DFT results

Q: What does GGA-PBE give for NiAl3 [R-3m] (-0.75% uniaxial strain along [0001])?
A: The lattice parameter along the a axis is 2.871 Å, the length of lattice vector c is 24.45 Å, the crystallographic density Dx is 3.985 g/cm^3, the mean nearest-neighbour (NN) spacing is 2.546 Å, the minimum distance from Al to its nearest neighbors is 2.461 Å and the maximum distance from Al to its first-shell neighbors is 2.871 Å.
Experimentally, unstrained NiAl3 (ε, Pnma) has a density of 3.95 g/cm³.

Q: What does MACE-MPA-0 (machine-learned potential) give for PdGeAs [F-43m] (on the lattice of NiGeAs) (remark: without LO-TO splitting)?
A: The highest-frequency Γ mode without LO–TO splitting is 199 cm⁻¹.

Task: estimate the PET-OMat-S+D3(BJ) (machine-learned potential) result for In2GaSe3 [C2/m] (-4.5% biaxial strain in the (001) plane).
Answer: elastic strain energy 18.81 meV per atom and half-trace of the in-plane stress tensor (compression negative) -2.719 GPa

Task: estimate the LDA result for GeHf5N8 [F-43m].
Answer: birefringence (ne − no) 0.000